First-principles data

1. O vacancy plus H close to the interface between orthorhombic-phase Hf₀.₅Zr₀.₅O₂(100) and amorphous SiO₂, 3.0 Å beyond interface 1, inside orthorhombic Hf₀.₅Zr₀.₅O₂: HSE (remark: one site in one model; the passivant doesn't stay bonded at the defect; this method missed its lab check) A_iso(177Hf) of the atom with the highest spin population, q = +2 130.5 MHz